Simulation summary

Formula; Case; Method; Remark; Stable charge across the gap of Si [e]
N dangling bond (backed by two Si) with O in place of the N near the interface of nitrided SiO2 on Si(110); 0.2 Å into the Si from interface 2; HSE06; "one site in one model; shallow levels aren't counted"; 0.00